First-principles data

PBEsol run on Cu2Au5Mn [Pbam], neutral copper antisite on the gold site (site 3 of 3), supercell of 32 atoms finished: density of electronic states g(E) within roughly 0.4 eV on either side of the Fermi level = 0.365 states/eV per atom, spin polarisation in the vicinity of the Fermi level = -22.45 %, M_tot per cell = 16.46 μB, largest atomic spin magnetic moment = 3.924 μB
r2SCAN+rVV10 run on Ni2Co2Pt4Mn [Immm] finished: density of electronic states g(E) within roughly 0.4 eV on either side of the Fermi level = 0.830 states/eV per atom, spin polarisation in the vicinity of the Fermi level = -39.92 %, largest atomic spin magnetic moment = 3.815 μB